DFT results

CdZr3N (Cmcm) was studied in r2SCAN meta-GGA, where its crystal density equals 7.240 g/cm3, its mean nearest-neighbor separation equals 2.415 Å, its unit-cell parameter a equals 3.352 Å, its b-axis length equals 11.94 Å, its unit cell dimension c equals 9.168 Å and its ⟨d⟩ from the N site to its 6 NNs equals 2.274 Å.
AuPbBi (F-43m) was studied in r2SCAN meta-GGA, where its crystal density equals 11.82 g/cm3, its mean nearest-neighbor separation equals 3.035 Å, its unit-cell parameter a equals 7.010 Å and its minimum pair distance r_min around Au sites equals 3.035 Å.
NbTiIr6 (P-6m2) was studied in r2SCAN meta-GGA, where its crystal density equals 18.35 g/cm3, its mean nearest-neighbor separation equals 2.725 Å, its unit-cell parameter a equals 5.517 Å, its unit cell dimension c equals 4.444 Å and its ⟨d⟩ from the Ti site to its 12 NNs equals 2.751 Å.
Within DFT (PBEsol), Co6Ga5Ge (Cmmm) (ferromagnetic (001) sheets with alternating magnetization) is found to have a crystal density of 9.188 g/cm3 and a mean nearest-neighbor separation of 2.452 Å.